DFT results

At the PET-OMAD-S (machine-learned potential) level, a tin atom occupying an antimony lattice site (site 2 of 6) in GaIn2Sb3 (Pm, monoclinic) (1 out of 12) shows a substitutional energy of 0.66 eV.

At the r2SCAN level, an oxygen atom occupying a carbon lattice site (site 1 of 3) in SnC (tin carbide) (P3m1, trigonal) (1 out of 12) shows a substitutional energy of -1.68 eV.

At the LDA level, an arsenic atom occupying a germanium lattice site (next to 1 Si and 3 Sn) in Ge3SiSn2 (P3m1, trigonal) (1 out of 12) shows a substitutional energy of 0.23 eV.

At the r2SCAN level, Pt substituting for Pd in HfPd2 (I4/mmm) (1 in 18) shows a substitutional energy of -0.62 eV.

According to PBE, a platinum atom occupying a cobalt lattice site in fluorite-type cobalt disilicide (Fm-3m, cubic) (1 out of 8) has a substitutional energy of 0.11 eV.

At the PBEsol level, a silicon atom occupying an antimony lattice site in Al3As2Sb (Imm2, orthorhombic) (1 out of 5) shows a substitutional energy of 1.15 eV.

According to r2SCAN+D3(BJ)-ATM, an oxygen atom occupying a nitrogen lattice site in w-indium nitride (1 out of 18) (remark: doubtful: it includes the strain energy of another functional's geometry) has a substitutional energy of -2.46 eV.

At the PET-OMAD-S (machine-learned potential) level, a calcium atom occupying a barium lattice site in BaO3Ta (Pm-3m, cubic) (1 out of 8) shows a substitutional energy of 0.64 eV.

According to LAK, a phosphorus atom occupying a silicon lattice site (site 2 of 3) in Ge4Si3Sn3 (Cm, monoclinic) (1 out of 9) (remark: doubtful: the k-mesh, or the interpolation on it, may be too coarse) has a substitutional energy of -0.04 eV.

According to r2SCAN, Bi substituting for Ge (next to 3 Se and 3 Te) in Ge3SSeTe (Cm) (under -1.5% of biaxial strain in the (11-20) plane, 1 in 12) (remark: doubtful: it includes the strain energy of another functional's geometry) has a substitutional energy of 0.68 eV.

At the rev-vdW-DF2 level, Zn substituting for In in InBi (P4/nmm) (1 in 16) (remark: doubtful: it includes the strain energy of another functional's geometry) shows a substitutional energy of 0.47 eV.

At the LDA level, a niobium atom occupying a tungsten lattice site in WO3 (tungsten trioxide) (Pmmn, orthorhombic) (1-in-8 doping, with -1% equibiaxial strain parallel to (100)) (remark: doubtful: it includes the strain energy of another functional's geometry) shows a substitutional energy of 0.67 eV.